First-principles data

MoMn2Ni9 (space group P4/mmm) by r2SCAN meta-GGA → resistivity times mean free path along worst axis 243 ×10⁻¹⁶ Ω m²
Pd₁₃In₉ (space group C2/m, monoclinic) by r2SCAN meta-GGA → resistivity times mean free path along worst axis 19.2 ×10⁻¹⁶ Ω m²
YNiRhGa₂ (space group P4/nmm, tetragonal) by r2SCAN meta-GGA → resistivity times mean free path along worst axis 21.6 ×10⁻¹⁶ Ω m²
Sr2CaPt (space group Cmcm) by r2SCAN+rVV10 → resistivity times mean free path along worst axis 64.1 ×10⁻¹⁶ Ω m²
Ba3LaZn4 (space group P4/mmm) by r2SCAN meta-GGA → resistivity times mean free path along worst axis 35.6 ×10⁻¹⁶ Ω m², spin polarisation of current -8 %
ScMg₂Sb (space group P4/mmm, tetragonal) by r2SCAN meta-GGA → resistivity times mean free path along worst axis 18.3 ×10⁻¹⁶ Ω m²
W3Mo (space group P2/m) by r2SCAN meta-GGA → resistivity times mean free path along worst axis 8.62 ×10⁻¹⁶ Ω m²
Sc₈Ni₂Rh (space group C2/m, monoclinic) by r2SCAN meta-GGA → resistivity times mean free path along worst axis 46.4 ×10⁻¹⁶ Ω m²
WNiRh₂ (space group I4/mmm, tetragonal) by r2SCAN meta-GGA → resistivity times mean free path along worst axis 11.2 ×10⁻¹⁶ Ω m²
ordered Ba₀.₃₇₅Sr₀.₅Ca₀.₁₂₅ (space group Immm, orthorhombic) by r2SCAN meta-GGA → resistivity times mean free path along worst axis 90.3 ×10⁻¹⁶ Ω m²
Mg3IrCu (space group Cmcm) by r2SCAN meta-GGA → resistivity times mean free path along worst axis 18.9 ×10⁻¹⁶ Ω m²
La₂Th (space group I4/mmm, tetragonal) by r2SCAN meta-GGA → resistivity times mean free path along worst axis 15.7 ×10⁻¹⁶ Ω m²